First-principles data

Within r2SCAN+rVV10 with HSE06 band edges, H in an interstitial position in BiSe2 (C2/m, no. 12) (in the growth that favours it most) is found to have a defect formation enthalpy with the Fermi energy at midgap of 1.15 eV.

Within r2SCAN with HSE06 band edges, a Hf antisite on the Cu site in Cu2HfSe3 (C2/m, no. 12) (site 4i at 0.04 0 0.16, in the growth that favours it most) (remark: further charges may be stable) is found to have a defect formation enthalpy with the Fermi energy at midgap of 3.25 eV.

The (100) surface of TiTa3Nb (C2/m) (ending in TaNb over TiTa) was studied in r²SCAN, where its isotropic surface stress f (tensile positive) equals 1.7 N/m.

The (101) surface of MnS2 (Pnnm) (ending in S over Mn) was studied in r²SCAN, where its surface energy σ equals 0.60 J/m^2.